Calculated properties

Mo$_3$Ti$_3$Si$_2$B (space group P-62m) was studied in r2SCAN, where its net spin moment equals 0.00 μB/atom. orthorhombic CoLa$_2$O$_4$ was studied in r2SCAN+U, where its net spin moment equals 0.00 μB/atom.